Calculated properties

Ga2AlInO6 (space group Cm, No. 8) / DFT (PBE) (remark: doubtful: it includes the strain energy of another functional's geometry) / energy relative to the composition-weighted average of InGa3O6 and InAl3O6 in their Cm forms: 6.328 meV atom⁻¹